Computed values

PBEsol run on Al3Tl2P3S3 [Pm] finished: cell volume per atom = 23.4 Å³/atom
PET-MAD-S 1.6+D3(BJ) (machine-learned potential) run on CaAlBiO [P63mc] finished: cell volume per atom = 22.0 Å³/atom